{"compound": "Y5Bi3 intermetallic", "space_group": "P6_3/mcm", "method": "r2SCAN+rVV10", "worst-axis ρ_0λ [×10⁻¹⁶ Ω m²]": 39.9, "spin polarization of the current [%]": 30}
{"compound": "La2CoIr4As3", "space_group": "P-4m2", "method": "DFT-r2SCAN", "worst-axis ρ_0λ [×10⁻¹⁶ Ω m²]": 69.9, "spin polarization of the current [%]": 35}
{"compound": "Zr2TiTe4", "space_group": "C2/m", "method": "r2SCAN+rVV10", "worst-axis ρ_0λ [×10⁻¹⁶ Ω m²]": 66.5}
{"compound": "Yb3Rh3Ga8 intermetallic", "space_group": "Immm", "method": "DFT-r2SCAN", "worst-axis ρ_0λ [×10⁻¹⁶ Ω m²]": 28.3}
{"compound": "HgTl2Pb2 intermetallic", "space_group": "I4/mmm", "method": "DFT-r2SCAN", "worst-axis ρ_0λ [×10⁻¹⁶ Ω m²]": 14.7}
{"compound": "MgPtZn4 intermetallic", "space_group": "P6/mmm", "method": "DFT-r2SCAN", "worst-axis ρ_0λ [×10⁻¹⁶ Ω m²]": 16.8}
{"compound": "Sr2Zn3In4Sn intermetallic", "space_group": "P-4m2", "method": "DFT-r2SCAN", "worst-axis ρ_0λ [×10⁻¹⁶ Ω m²]": 79.7}
{"compound": "Y3AlTe (yttrium aluminum telluride)", "space_group": "C2/m", "method": "r2SCAN+rVV10", "worst-axis ρ_0λ [×10⁻¹⁶ Ω m²]": 124}
{"compound": "Ca2MnPd9", "space_group": "P4/mmm", "method": "DFT-r2SCAN", "worst-axis ρ_0λ [×10⁻¹⁶ Ω m²]": 18.2, "spin polarization of the current [%]": 5}
{"compound": "La2CuAl2 intermetallic", "space_group": "C2/m", "method": "DFT-r2SCAN", "worst-axis ρ_0λ [×10⁻¹⁶ Ω m²]": 31.8}
{"compound": "Ti2Mo4Si5", "space_group": "Ibam", "method": "DFT-r2SCAN", "worst-axis ρ_0λ [×10⁻¹⁶ Ω m²]": 40.7}
{"compound": "Ca2YAu6 intermetallic", "space_group": "C2/m", "method": "DFT-r2SCAN", "worst-axis ρ_0λ [×10⁻¹⁶ Ω m²]": 28.3}
{"compound": "TaNbW2S8 (tantalum niobium tungsten sulfide)", "space_group": "Pmm2", "method": "r2SCAN+rVV10", "worst-axis ρ_0λ [×10⁻¹⁶ Ω m²]": 640}
{"compound": "Ta6Mo5Ir intermetallic", "space_group": "Immm", "method": "DFT-r2SCAN", "worst-axis ρ_0λ [×10⁻¹⁶ Ω m²]": 11.7}
{"compound": "La4PdZn3 intermetallic", "space_group": "P4/mmm", "method": "DFT-r2SCAN", "worst-axis ρ_0λ [×10⁻¹⁶ Ω m²]": 26.9}
{"compound": "Al3 Co1 Cu1 Hf3 Ir1", "space_group": "P-6", "method": "DFT-r2SCAN", "worst-axis ρ_0λ [×10⁻¹⁶ Ω m²]": 313, "spin polarization of the current [%]": 13}